Calculated properties

Crystal  System  Theory  Remark  Result
gaseous GeF(NH2)  name: amidofluorogermanium  PBE0-D3(BJ)//ωB97X-D3(BJ)  not checked against measurements  vertical ionization energy 10.29 eV; adiabatic ionization energy 9.58 eV; adiabatic electron affinity 0.19 eV; anion vertical detachment energy 0.89 eV
gaseous AlMe(OEt)  name: ethoxo(methyl)aluminium  CCSD(T)//ωB97X-D3(BJ)  not checked against measurements  vertical ionization energy 7.23 eV; adiabatic ionization energy 6.31 eV; vertical electron affinity 0.87 eV; adiabatic electron affinity 1.19 eV; anion vertical detachment energy 1.44 eV
gaseous BiPh2  name: diphenylbismuth  ωB97M-V//ωB97X-D3(BJ)  not checked against measurements  vertical ionization energy 6.82 eV; adiabatic ionization energy 6.75 eV; vertical electron affinity 1.37 eV; adiabatic electron affinity 1.47 eV; anion vertical detachment energy 1.47 eV
gaseous HfF2Cl2  name: dichlorodifluorohafnium  r²SCAN-D4//ωB97X-D3(BJ)  not checked against measurements  vertical ionization energy 11.73 eV; adiabatic ionization energy 11.38 eV; adiabatic electron affinity 0.83 eV; anion vertical detachment energy 2.39 eV
gaseous ZnCl  name: zinc monochloride  PBE0-D3(BJ)//ωB97X-D3(BJ)  not checked against measurements  vertical ionization energy 9.07 eV; adiabatic ionization energy 8.97 eV; vertical electron affinity 1.83 eV; adiabatic electron affinity 2.06 eV; anion vertical detachment energy 2.45 eV
gaseous Pd(OAc)  name: (acetato)palladium  ωB97M-V//ωB97X-D3(BJ)  not checked against measurements; spin-contaminated; lacks the spin-orbit correction  vertical ionization energy 9.15 eV
gaseous Si(OH)(OMe)3  name: hydroxytrimethoxysilane  B2GP-PLYP-D3(BJ)//ωB97X-D3(BJ)  not checked against measurements  vertical ionization energy 10.53 eV; adiabatic ionization energy 9.78 eV
gaseous SiEt3  name: triethylsilicon  CCSD(T)//ωB97X-D3(BJ)  not checked against measurements  vertical ionization energy 7.07 eV; adiabatic ionization energy 6.05 eV; vertical electron affinity 0.42 eV; anion vertical detachment energy 1.56 eV